Q: What does r2SCAN+rVV10 give for the Ta(100) [Im-3m]/Ag2SiS3(001) [P21/c] interface (remark: this method failed a lab check: work of separation)?
A: The work of separation is 2.65 J m⁻².